First-principles data

With DFT (LDA), we obtain for TiNbCN (I-4m2) a D(E) averaged from about 0.2 eV below to about 0.2 eV above EF of 0.376 states/eV per atom.